Computed values

Calculations on P-3m1 BaMg2As2(0001) on I-42d CuGaS2(110) with r²SCAN+rVV10 yield a W_sep of 0.856 J/m2, a shortest film–substrate distance of 2.36 Å and an interface dipole of -1.75 eV. Calculations on the cubic CoCr₂O₄(110)/orthorhombic CaZrO₃(001) interface with r²SCAN+rVV10 yield a W_sep of 2.63 J/m2, a shortest film–substrate distance of 1.91 Å and an interface dipole of 1.34 eV. Calculations on the tetragonal Sn(100)/orthorhombic Ir₂Si(100) interface with r²SCAN+rVV10 yield a W_sep of 3.28 J/m2, a shortest film–substrate distance of 2.60 Å and an interfacial contact potential of -0.564 eV. With r²SCAN+rVV10, we obtain for the orthorhombic RbO(001)/TiO₂(110) [P4₂/mnm] interface, coincidence cell 3 a W_sep of 0.574 J/m2, a shortest film–substrate distance of 2.87 Å and an interface dipole of -3.89 eV. Calculations on Cmcm Ta3N5(110) on Pmc21 AlInN2(010) [wurtzite (10-10)] with r²SCAN+rVV10 yield a W_sep of 2.63 J/m2, a shortest film–substrate distance of 2.13 Å and an interface dipole of 0.619 eV. With r²SCAN+rVV10, we obtain for the rhombohedral HgIn(01-12)/rhombohedral MgCO₃(10-14) interface (remark: this method failed a lab check: work of separation) a W_sep of 0.404 J/m2. With r²SCAN+rVV10, we obtain for Ag(001) bonded to TaN-terminated ε-Fe2N-type Ta₂N(−12−11) a W_sep of 2.73 J/m2, a work of adhesion (lesser of the work of separation and twice the metal surface energy) of 2.59 J/m2, a contact angle (CA) of 0 degrees and an equilibrium interfacial distance d0 of 2.16 Å. Calculations on the orthorhombic V₂B₃(010)/cubic LaTe(100) interface with r²SCAN+rVV10 yield a W_sep of 2.18 J/m2, a shortest film–substrate distance of 2.35 Å and an interfacial contact potential of 1.59 eV. Calculations on the cubic HfN(100)/tetragonal Ti₄O₅(001) interface with r²SCAN+rVV10 yield a W_sep of 1.81 J/m2, a shortest film–substrate distance of 2.14 Å and an interfacial contact potential of 0.141 eV. With r²SCAN+rVV10, we obtain for Pnma SrZnO2(001) on F-43m BP(111)B a W_sep of 1.97 J/m2, a shortest film–substrate distance of 1.64 Å and an interface dipole of -2.44 eV. With r²SCAN+rVV10, we obtain for the face-centered cubic Au(111)/orthorhombic AlInN₂(110) [wurtzite (10-10)] interface (remark: this method failed a lab check: work of separation) a W_sep of 1.60 J/m2. With r²SCAN+rVV10, we obtain for P-3m1 Zr5Te6(10-11) on Fm-3m GeTe(100) (remark: this method failed a lab check: work of separation) a W_sep of 0.463 J/m2. With r²SCAN+rVV10, we obtain for the tetragonal Ni₃P(110)/hexagonal WC(10-10) interface a W_sep of 3.33 J/m2, a shortest film–substrate distance of 1.94 Å and an interfacial contact potential of -0.617 eV. With r²SCAN+rVV10, we obtain for the hexagonal NbN(10-10)/cubic CoGa(110) interface, coincidence cell 2 a W_sep of 2.16 J/m2, a shortest film–substrate distance of 1.95 Å and an interfacial contact potential of 0.515 eV. Calculations on I4/mcm Zr2Ni(211) on Im-3m Li(110) with r²SCAN+rVV10 yield a W_sep of 1.82 J/m2, a shortest film–substrate distance of 2.45 Å and an interfacial contact potential of 0.726 eV. Calculations on P63/mmc WS2(0001) on Fm-3m Xe(111) with r²SCAN+rVV10 yield a W_sep of 0.166 J/m2, a shortest film–substrate distance of 3.86 Å and an interface dipole of 0.0866 eV.